According to r2SCAN+rVV10, an unsupported 6-cation-layer (001) slab cleaved from ferroelectric o-HfO₂ (Pca21) (bulk P ∥ c, 1 HF/face taken up in a 26 Å² cell, P+ and P− faces as cut) (remark: not checked against measurements; the film left that phase as it relaxed, and what it became depends on the search; rough, as the bare film leaves this phase) has a total-energy change on adsorption per HF added to the pristine slab (negative if stabilizing) of -2.611 eV.